{"compound": "alpha-tin monoxide", "space_group": "P4/nmm", "system": "2D form, 1 monolayer", "method": "PBE+D3", "remark": "doubtful: it includes the strain energy of another functional's geometry", "E_f [eV atom⁻¹]": -1.20}
{"compound": "BiSbSeTe2", "space_group": "C2/m", "system": "sheet, 1 layer", "method": "DFT (LDA)", "remark": "doubtful: it includes the strain energy of another functional's geometry", "E_f [eV atom⁻¹]": -0.19}
{"compound": "Sn₃Si₅GeC₉", "space_group": "P31m", "method": "PBE+SOC", "remark": "doubtful: it includes the strain energy of another functional's geometry", "E_f [eV atom⁻¹]": 0.29}
{"compound": "Cd2Hg2ZnTe5", "space_group": "R3m", "method": "DFT-PBE", "E_f [eV atom⁻¹]": -0.32}
{"compound": "Si₃GeSn₂", "space_group": "I4̄m2", "method": "DFT-PBEsol", "E_f [eV atom⁻¹]": 0.13}
{"compound": "TiSn₃S₄Te₂Se₂", "space_group": "C2/m", "method": "DFT-PBEsol", "E_f [eV atom⁻¹]": -0.50}
{"compound": "CaBe₂Ge₂", "space_group": "P4/nmm", "method": "PBE+D3(BJ)", "remark": "doubtful: it includes the strain energy of another functional's geometry", "E_f [eV atom⁻¹]": -0.29}
{"compound": "Ge3C", "space_group": "R3m", "method": "r²SCAN+D3(BJ)", "remark": "doubtful: it includes the strain energy of another functional's geometry", "E_f [eV atom⁻¹]": 0.54}
{"compound": "cubic lead fluoride", "method": "rSCAN", "remark": "doubtful: it includes the strain energy of another functional's geometry", "E_f [eV atom⁻¹]": -2.55, "experimental value": "formation enthalpy -675.99 kJ/mol (β, 298.15 K)"}
{"compound": "W₃GeSi₅", "space_group": "Fmm2", "method": "DFT-PBE", "remark": "doubtful: it includes the strain energy of another functional's geometry", "E_f [eV atom⁻¹]": -0.24}
{"compound": "Ga4B2Sb5P", "space_group": "P1", "method": "DFT (r2SCAN)", "remark": "doubtful: it includes the strain energy of another functional's geometry", "E_f [eV atom⁻¹]": 0.01}
{"compound": "WTeMo₂O₁₂", "space_group": "Cm", "method": "DFT-PBEsol", "E_f [eV atom⁻¹]": -1.76}
{"compound": "Ni2Cu5", "space_group": "C2/m", "method": "MACE-MPA-0 (machine-learned potential)", "E_f [eV atom⁻¹]": 0.01}
{"compound": "Cs₂SiCl₅F", "space_group": "I4mm", "method": "DFT (LDA)", "E_f [eV atom⁻¹]": -2.09}
{"compound": "SrPt2", "space_group": "Fd-3m", "method": "DFT-PBEsol", "E_f [eV atom⁻¹]": -0.82}
{"compound": "ScSbSe₂Te", "space_group": "R3m", "system": "2D form, 1 monolayer", "method": "PET-OMat-S+D3(BJ) (machine-learned potential)", "E_f [eV atom⁻¹]": -0.73}